vdW-DF-C09 predicts that a Hf-for-Ti substitution (site 3 of 3) in Ti5NbRu6 (I4/mmm) (with 10% hafnium) has a density of states within about 0.4 eV of the Fermi level of 0.590 states/eV per atom.

DFT-LDA predicts that IrPtSi2 (Pmc2_1) has a density of states within about 0.2 eV of the Fermi level of 0.149 states/eV per atom.